Calculated properties

| Crystal | Space group | Functional | Refractive index at long wavelengths | Electronic permittivity | Refractive index at 589 nm | Birefringence at long wavelengths | Birefringence at 589 nm | Onset of direct absorption at 1 per μm [eV] |
|---|---|---|---|---|---|---|---|---|
| WMo2Te4Se2 | P3m1 | r2SCAN+rVV10 shifted to the HSE06 gap | 3.73 | 13.9 | 4.50 | 0.822 | 1.259 | 1.47 |